First-principles data

TiTaFeIr (F4̄3m) was studied in DFT-LDA, where its ΔHf equals -0.48 eV atom⁻¹. KPH (P1) was studied in hybrid DFT (HSE06), where its ΔHf equals -0.36 eV atom⁻¹. Nb₂PtNi₃ (Pmm2) was studied in vdW-DF-cx (remark: doubtful: it includes the strain energy of another functional's geometry), where its ΔHf equals -0.39 eV atom⁻¹. Within DFT (PBEsol), SrNi3B (Imma) is found to have a ΔHf of -0.22 eV atom⁻¹.